Calculated properties

crystal; space group; theory; result
CUBICON-type NNa₃O₉P₃V; -; r2SCAN+U; "number of electrons in occupied 3d states per V atom 3.1; centroid of the occupied V 3d PDOS (E_VBM = 0) -2.23 eV; number of electrons in occupied 3p states per P atom 1.2; centroid of the occupied P 3p PDOS (E_VBM = 0) -6.69 eV; number of electrons in occupied 2p states per O atom 5.1; centroid of the occupied O 2p PDOS (E_VBM = 0) -4.16 eV"
Co₂Zn; I4/mmm; DFT-r2SCAN; "number of electrons in occupied 3d states per Co atom 7.8; centroid of the occupied Co 3d PDOS (E_F = 0) -2.91 eV; number of electrons in occupied 3d states per Zn atom 10; centroid of the occupied Zn 3d PDOS (E_F = 0) -7.59 eV"
Ba7Pd2In2; Cmmm; DFT-r2SCAN; "number of electrons in occupied 5p states per In atom 3.0; centroid of the occupied In 5p PDOS (E_F = 0) -1.06 eV"
Ta2AuC; R-3m; DFT-r2SCAN; "number of electrons in occupied 5d states per Ta atom 3.9; centroid of the occupied Ta 5d PDOS (E_F = 0) -3.58 eV; number of electrons in occupied 5d states per Au atom 9.5; centroid of the occupied Au 5d PDOS (E_F = 0) -4.92 eV; number of electrons in occupied 2p states per C atom 3.3; centroid of the occupied C 2p PDOS (E_F = 0) -5.28 eV"